Calculated properties

ωB97M-V//ωB97X-D3(BJ) run on gaseous AlMe2(OSiH3), name: dimethyl(siloxo)aluminium finished: C 2p weight in the hole orbital created by vertical ionization = 67 %, O 2p weight in the hole orbital created by vertical ionization = 13 %, H 1s weight in the hole orbital created by vertical ionization = 8 %, Al 3p weight in the hole orbital created by vertical ionization = 5 %, C 2s weight in the hole orbital created by vertical ionization = 4 %, rms radius of the orbital vacated by ionization without geometry relaxation = 2.1 Å
ωB97M-V//ωB97X-D3(BJ) run on gaseous Zn(allyl)Me, name: (allyl)(methyl)zinc finished: C 2p weight in the hole orbital created by vertical ionization = 90 %, rms radius of the orbital vacated by ionization without geometry relaxation = 2.1 Å
ωB97M-V//ωB97X-D3(BJ) run on gaseous Mg(EtCp)2, name: bis(ethylcyclopentadienyl)magnesium finished: C 2p weight in the hole orbital created by vertical ionization = 95 %, rms radius of the orbital vacated by ionization without geometry relaxation = 2.6 Å
ωB97M-V//ωB97X-D3(BJ) run on gaseous BMe2(OAc), name: (acetato)dimethylborane finished: C 2p weight in the hole orbital created by vertical ionization = 65 %, B 2p weight in the hole orbital created by vertical ionization = 16 %, H 1s weight in the hole orbital created by vertical ionization = 10 %, rms radius of the orbital vacated by ionization without geometry relaxation = 1.8 Å
ωB97M-V//ωB97X-D3(BJ) run on gaseous Ag(allyl), name: (allyl)silver finished: C 2p weight in the hole orbital created by vertical ionization = 72 %, Ag 5s weight in the hole orbital created by vertical ionization = 20 %, rms radius of the orbital vacated by ionization without geometry relaxation = 2.1 Å
ωB97M-V//ωB97X-D3(BJ) run on gaseous SiH3(iBu), name: isobutylsilane finished: C 2p weight in the hole orbital created by vertical ionization = 62 %, H 1s weight in the hole orbital created by vertical ionization = 17 %, Si 3p weight in the hole orbital created by vertical ionization = 17 %, rms radius of the orbital vacated by ionization without geometry relaxation = 2.0 Å
ωB97M-V//ωB97X-D3(BJ) run on gaseous InH2Me, name: dihydrido(methyl)indium finished: C 2p weight in the hole orbital created by vertical ionization = 56 %, H 1s weight in the hole orbital created by vertical ionization = 22 %, In 5p weight in the hole orbital created by vertical ionization = 16 %, rms radius of the orbital vacated by ionization without geometry relaxation = 1.8 Å
ωB97M-V//ωB97X-D3(BJ) run on gaseous GeMe3(CF3), name: trimethyl(trifluoromethyl)germane finished: C 2p weight in the hole orbital created by vertical ionization = 33 %, F 2p weight in the hole orbital created by vertical ionization = 31 %, Ge 4p weight in the hole orbital created by vertical ionization = 18 %, C 2s weight in the hole orbital created by vertical ionization = 10 %, H 1s weight in the hole orbital created by vertical ionization = 6 %, rms radius of the orbital vacated by ionization without geometry relaxation = 1.9 Å
ωB97M-V//ωB97X-D3(BJ) run on gaseous HfCpCl3, name: trichloro(cyclopentadienyl)hafnium finished: C 2p weight in the hole orbital created by vertical ionization = 74 %, Cl 3p weight in the hole orbital created by vertical ionization = 18 %, Hf 5d weight in the hole orbital created by vertical ionization = 6 %, rms radius of the orbital vacated by ionization without geometry relaxation = 2.1 Å
ωB97M-V//ωB97X-D3(BJ) run on gaseous 2-C5F8, name: octafluoro-2-pentyne finished: C 2p weight in the hole orbital created by vertical ionization = 84 %, F 2p weight in the hole orbital created by vertical ionization = 10 %, proportion of the orbital vacated on vertical ionisation lying outside the occupied shells of the free atoms = 5 %, rms radius of the orbital vacated by ionization without geometry relaxation = 1.5 Å
ωB97M-V//ωB97X-D3(BJ) run on gaseous Hacnac, name: 4-methylamino-3-penten-2-one finished: C 2p weight in the hole orbital created by vertical ionization = 53 %, N 2p weight in the hole orbital created by vertical ionization = 28 %, O 2p weight in the hole orbital created by vertical ionization = 13 %, H 1s weight in the hole orbital created by vertical ionization = 4 %, rms radius of the orbital vacated by ionization without geometry relaxation = 1.8 Å
ωB97M-V//ωB97X-D3(BJ) run on gaseous Ga(EtCp)Me2, name: (ethylcyclopentadienyl)dimethylgallium finished: C 2p weight in the hole orbital created by vertical ionization = 90 %, Ga 4p weight in the hole orbital created by vertical ionization = 4 %, rms radius of the orbital vacated by ionization without geometry relaxation = 1.9 Å
ωB97M-V//ωB97X-D3(BJ) run on gaseous BMe2(OSiH3), name: dimethyl(siloxy)borane finished: C 2p weight in the hole orbital created by vertical ionization = 44 %, O 2p weight in the hole orbital created by vertical ionization = 30 %, H 1s weight in the hole orbital created by vertical ionization = 11 %, B 2p weight in the hole orbital created by vertical ionization = 8 %, rms radius of the orbital vacated by ionization without geometry relaxation = 1.9 Å
ωB97M-V//ωB97X-D3(BJ) run on gaseous Hf(iPr)Cl3, name: trichloro(isopropyl)hafnium finished: C 2p weight in the hole orbital created by vertical ionization = 57 %, H 1s weight in the hole orbital created by vertical ionization = 16 %, Hf 5d weight in the hole orbital created by vertical ionization = 16 %, rms radius of the orbital vacated by ionization without geometry relaxation = 1.7 Å
ωB97M-V//ωB97X-D3(BJ) run on gaseous InMe2Ph, name: dimethyl(phenyl)indium finished: C 2p weight in the hole orbital created by vertical ionization = 72 %, In 5p weight in the hole orbital created by vertical ionization = 11 %, C 2s weight in the hole orbital created by vertical ionization = 7 %, H 1s weight in the hole orbital created by vertical ionization = 6 %, rms radius of the orbital vacated by ionization without geometry relaxation = 2.2 Å
ωB97M-V//ωB97X-D3(BJ) run on gaseous IrCp(CO)(PMe3), name: carbonyl(cyclopentadienyl)(trimethylphosphine)iridium finished: C 2p weight in the hole orbital created by vertical ionization = 48 %, Ir 5d weight in the hole orbital created by vertical ionization = 37 %, O 2p weight in the hole orbital created by vertical ionization = 8 %, proportion of the orbital vacated on vertical ionisation lying outside the occupied shells of the free atoms = 5 %, rms radius of the orbital vacated by ionization without geometry relaxation = 2.1 Å
ωB97M-V//ωB97X-D3(BJ) run on gaseous Fe(dmbd), name: (2,3-dimethylbutadiene)iron (remark: spin-contaminated) finished: C 2p weight in the hole orbital created by vertical ionization = 50 %, Fe 4s weight in the hole orbital created by vertical ionization = 38 %, H 1s weight in the hole orbital created by vertical ionization = 5 %, rms radius of the orbital vacated by ionization without geometry relaxation = 2.2 Å
ωB97M-V//ωB97X-D3(BJ) run on gaseous ZnEt2(NH3), name: amminediethylzinc finished: C 2p weight in the hole orbital created by vertical ionization = 79 %, H 1s weight in the hole orbital created by vertical ionization = 10 %, C 2s weight in the hole orbital created by vertical ionization = 6 %, proportion of the orbital vacated on vertical ionisation lying outside the occupied shells of the free atoms = 4 %, rms radius of the orbital vacated by ionization without geometry relaxation = 2.3 Å
ωB97M-V//ωB97X-D3(BJ) run on gaseous Y(tBu)Cl2, name: (tert-butyl)dichloroyttrium finished: C 2p weight in the hole orbital created by vertical ionization = 60 %, H 1s weight in the hole orbital created by vertical ionization = 16 %, Y 4d weight in the hole orbital created by vertical ionization = 11 %, proportion of the orbital vacated on vertical ionisation lying outside the occupied shells of the free atoms = 5 %, rms radius of the orbital vacated by ionization without geometry relaxation = 1.7 Å
ωB97M-V//ωB97X-D3(BJ) run on gaseous Si(CH2tBu)(OMe)3, name: trimethoxy(neopentyl)silane finished: C 2p weight in the hole orbital created by vertical ionization = 46 %, O 2p weight in the hole orbital created by vertical ionization = 37 %, H 1s weight in the hole orbital created by vertical ionization = 10 %, rms radius of the orbital vacated by ionization without geometry relaxation = 2.3 Å
ωB97M-V//ωB97X-D3(BJ) run on gaseous Rh(EtCp)(C2H4)2, name: (ethylcyclopentadienyl)bis(ethylene)rhodium finished: C 2p weight in the hole orbital created by vertical ionization = 74 %, Rh 4d weight in the hole orbital created by vertical ionization = 20 %, rms radius of the orbital vacated by ionization without geometry relaxation = 2.2 Å
ωB97M-V//ωB97X-D3(BJ) run on gaseous Ni(EtCp)(OH), name: (ethylcyclopentadienyl)(hydroxo)nickel (remark: spin-contaminated) finished: C 2p weight in the hole orbital created by vertical ionization = 79 %, Ni 3d weight in the hole orbital created by vertical ionization = 12 %, O 2p weight in the hole orbital created by vertical ionization = 5 %, rms radius of the orbital vacated by ionization without geometry relaxation = 1.9 Å
ωB97M-V//ωB97X-D3(BJ) run on gaseous OMCTS, name: octamethylcyclotetrasiloxane finished: C 2p weight in the hole orbital created by vertical ionization = 52 %, O 2p weight in the hole orbital created by vertical ionization = 32 %, Si 3p weight in the hole orbital created by vertical ionization = 5 %, H 1s weight in the hole orbital created by vertical ionization = 4 %, C 2s weight in the hole orbital created by vertical ionization = 4 %, rms radius of the orbital vacated by ionization without geometry relaxation = 2.4 Å
ωB97M-V//ωB97X-D3(BJ) run on gaseous AuMe2(PMe3), name: dimethyl(trimethylphosphine)gold finished: C 2p weight in the hole orbital created by vertical ionization = 53 %, Au 5d weight in the hole orbital created by vertical ionization = 17 %, Au 6s weight in the hole orbital created by vertical ionization = 12 %, C 2s weight in the hole orbital created by vertical ionization = 6 %, proportion of the orbital vacated on vertical ionisation lying outside the occupied shells of the free atoms = 8 %, rms radius of the orbital vacated by ionization without geometry relaxation = 2.1 Å
ωB97M-V//ωB97X-D3(BJ) run on gaseous SiMe2F2, name: difluorodimethylsilane finished: C 2p weight in the hole orbital created by vertical ionization = 65 %, F 2p weight in the hole orbital created by vertical ionization = 13 %, Si 3p weight in the hole orbital created by vertical ionization = 9 %, H 1s weight in the hole orbital created by vertical ionization = 6 %, proportion of the orbital vacated on vertical ionisation lying outside the occupied shells of the free atoms = 4 %, rms radius of the orbital vacated by ionization without geometry relaxation = 1.8 Å
ωB97M-V//ωB97X-D3(BJ) run on gaseous CFClI, name: chlorofluoroiodomethyl radical finished: C 2p weight in the hole orbital created by vertical ionization = 43 %, I 5p weight in the hole orbital created by vertical ionization = 21 %, Cl 3p weight in the hole orbital created by vertical ionization = 15 %, F 2p weight in the hole orbital created by vertical ionization = 9 %, C 2s weight in the hole orbital created by vertical ionization = 7 %, proportion of the orbital vacated on vertical ionisation lying outside the occupied shells of the free atoms = 4 %
ωB97M-V//ωB97X-D3(BJ) run on gaseous GeF4(py), name: tetrafluoro(pyridine)germanium finished: C 2p weight in the hole orbital created by vertical ionization = 97 %, rms radius of the orbital vacated by ionization without geometry relaxation = 1.7 Å
ωB97M-V//ωB97X-D3(BJ) run on gaseous Sn(OH)(acac), name: (acetylacetonato)(hydroxo)tin finished: C 2p weight in the hole orbital created by vertical ionization = 59 %, O 2p weight in the hole orbital created by vertical ionization = 35 %, rms radius of the orbital vacated by ionization without geometry relaxation = 1.8 Å
ωB97M-V//ωB97X-D3(BJ) run on gaseous HfCl3(OPh), name: trichloro(phenoxo)hafnium finished: C 2p weight in the hole orbital created by vertical ionization = 81 %, O 2p weight in the hole orbital created by vertical ionization = 13 %, rms radius of the orbital vacated by ionization without geometry relaxation = 2.0 Å
ωB97M-V//ωB97X-D3(BJ) run on gaseous GaMe2(OCH2CF3), name: dimethyl(2,2,2-trifluoroethoxo)gallium finished: C 2p weight in the hole orbital created by vertical ionization = 48 %, O 2p weight in the hole orbital created by vertical ionization = 33 %, H 1s weight in the hole orbital created by vertical ionization = 7 %, Ga 4p weight in the hole orbital created by vertical ionization = 4 %, rms radius of the orbital vacated by ionization without geometry relaxation = 2.0 Å
ωB97M-V//ωB97X-D3(BJ) run on gaseous GaHMe2, name: hydridodimethylgallium finished: C 2p weight in the hole orbital created by vertical ionization = 76 %, Ga 4p weight in the hole orbital created by vertical ionization = 11 %, H 1s weight in the hole orbital created by vertical ionization = 6 %, rms radius of the orbital vacated by ionization without geometry relaxation = 1.9 Å
ωB97M-V//ωB97X-D3(BJ) run on gaseous ScEtCl2, name: dichloro(ethyl)scandium finished: C 2p weight in the hole orbital created by vertical ionization = 67 %, Sc 3d weight in the hole orbital created by vertical ionization = 14 %, H 1s weight in the hole orbital created by vertical ionization = 8 %, proportion of the orbital vacated on vertical ionisation lying outside the occupied shells of the free atoms = 5 %, rms radius of the orbital vacated by ionization without geometry relaxation = 1.5 Å